* LiSbBr$_4$ (space group P2/m, #10), (001) face: r2SCAN+rVV10 IP 6.69 eV
* ZrO$_2$ (space group P6$_3$/mmc, #194), (20-21) face: r2SCAN IP 5.76 eV
* Hg2AsBr (space group I-42d), (110) surface: r2SCAN+rVV10 IP 5.25 eV
* half-Heusler LiMgBi (space group F-43m, #216), (110) face: r2SCAN+rVV10 IP 5.00 eV
* CsAsTe (space group I-4, #82), (110) face: r2SCAN+rVV10 IP 3.85 eV
* CsHgTeO$_3$ (space group R-3m, #166), (0001) face: r2SCAN IP 4.48 eV
* TeSe$_2$ (space group C2, #5), (100) face: r2SCAN+rVV10 IP 5.29 eV
* Ba$_3$Fe$_2$O$_8$ (space group C2/m, #12), (001) face: r2SCAN IP 3.03 eV
* double perovskite Ca$_2$FeOsO$_6$, (11-3) face: r2SCAN+U IP 4.91 eV
* zinc-blende BeS, (110) face: r2SCAN IP 6.74 eV
* NaCd2InS4 (space group R32), (10-11) surface: r2SCAN+rVV10 IP 5.69 eV
* LuCuO3 (space group Cmc21), (310) surface: r2SCAN+U IP 5.98 eV
* KTlHfTiTe$_4$ (space group P2/m, #10), (111) face: r2SCAN IP 3.69 eV
* La5Cr5O14 (space group C2/c), (11-4) surface: r2SCAN+U IP 3.90 eV
* oldhamite (CaS), (100) face: r2SCAN IP 5.07 eV
* NaCoMn2S4 (space group Pmn21), (010) surface: r2SCAN IP 4.95 eV